- hydroxylated (-111) surface of monoclinic HfO2 with 2.3 terminal and 2.3 bridging OH groups per nm², Hf atom (in C12H14Hf; bonded to 10 C, and to 2 O of the surface) of the adsorbed product of the step O-H* + O-Hf(MeCp)2(OMe)* → (O)2Hf(MeCp)2* + MeOH (earlier: Hf(MeCp)2Me(OMe) binds at O-H and loses Me as CH4), coverage 0.76 per nm²: PBEsol ΔSCF on r2SCAN+rVV10 geometries (remark: its lab check passed, but had no case like this; the product may have lower forms; less sure for a transition metal in a compound) Hf 4f7/2 core-level shift with respect to the substrate line 0.00 eV
- bare W(110) surface, F atom (bonded to Si, and to W of the surface; F-Si 1.70 Å, F-surface W 2.22 Å) of intact adsorbed SiF4, coverage 0.88 per nm²: PBEsol ΔSCF on r2SCAN+rVV10 geometries (remark: its lab check passed, but had no case like this; partly dissociated, with a bond stretched by over 18%; at best metastable, as a reacted form is lower) F 1s core-level binding energy relative to EF (calibrated against one experimental peak) 685.81 eV
- amorphous InGaZnO4 of low density (5.24 g/cm³), In atom (bonded to 5 O; 3.73 Å from the defect) at an O vacancy (charge +2; the missing O was bonded to 1 In, 1 Ga and 1 Zn; nearest metals Ga at 2.1 Å, In at 2.4 Å, Zn at 2.4 Å, Zn at 2.8 Å and In at 3.2 Å): r2SCAN meta-GGA (remark: not checked against measurements; a learned potential made the glass; without the cell's charged background, about 0.2 eV higher per unit of positive charge; with the core hole its sign may differ) initial-state indium 1s core-electron binding energy minus its mean value in the film without defects 0.12 eV, defect-induced initial-state shift in the In 1s binding energy of the same atom 0.03 eV
- the aqueous cleavage of the Ti-N bond of Ti(NH2)3-NHTi(NH2)3 (a cluster model of a nitrogen-rich nitride of Ti) by F⁻, 3 further explicit waters, etchant at 1 mol/L, a path on which the metal first binds the new group: PBE0-D3(BJ)/SMD//B3LYP-D4 (remark: this method missed its lab check; no saddle was found, so a constrained structure stands in for it; includes the metal's uptake of water; the metal may hold too few waters; forms with a further bridge, which can be much lower, were left out) Gibbs energy of the Ti–N cleavage transition state (TS2) at 25 °C measured from the reactants at infinite separation -245.9 kJ/mol
- [Ge(OH)3(H2O)2]⁺ dissolved in water, trigonal bipyramidal, singlet: ωB97M-V/SMD//B3LYP-D4 with no outer waters Ge–OH Wiberg bond index (min) 0.78, greatest Wiberg bond index from Ge to a hydroxido ligand 0.79, lowest Ge–OH2 Wiberg bond index 0.38, largest Ge–water Wiberg bond order 0.39
- gaseous Os(acac)3, from the crystal with space group P21/c, 4 formula units per primitive cell, hypothetical packing copied from the Ru analogue, an ordered model of a disordered crystal: r2SCAN on geometries relaxed in each spin energy of the S = 3/2 state relative to the S = 1/2 state 152 kJ/mol
- alpha-quartz SiO2 [P3221], As on Si's site next to interstitial O, charge -1: r2SCAN meta-GGA (remark: such values missed their lab check) O 1s XPS binding energy shift from the pristine host (initial-state approximation, one atom 0.9 Å away from the defect center) -1.73 eV, O 1s XPS binding energy shift from the pristine host (initial-state approximation, one atom 1.8 Å away from the defect center) -1.44 eV, initial-state O 1s core-level binding-energy shift relative to the perfect crystal (single atom 2.0 Å from the defect center, lower value of the 2 inequivalent sites at that distance) -0.61 eV, initial-state O 1s core-level shift (CLS, binding-energy scale) from pristine bulk for one atom in the shell 2.0 Å from the defect center, higher in value of the shell's 2 site classes -0.46 eV, O 1s XPS binding energy shift from the pristine host (initial-state approximation, one atom 2.7 Å away from the defect center) -0.91 eV, O 1s XPS binding energy shift from the pristine host (initial-state approximation, one atom 3.0 Å away from the defect center) -0.82 eV
- extra calcium atom in H-free silicon oxycarbide glass containing 9% C, Fermi level at mid-gap: r2SCAN meta-GGA (remark: not checked against measurements; the glass is a bond-switching model) most stable charge state 2 e